- La6Al3S14 (P3): r2SCAN volume 23.5 Å³/atom